Computed values

InAlSe3 (R3m, rhombohedral)
functional: r2SCAN
enthalpy of formation: -0.83 eV per atom

Pb2Ta3S6 (P-3m1, trigonal)
functional: vdW-DF-cx
calculated band gap Eg: 0.00 eV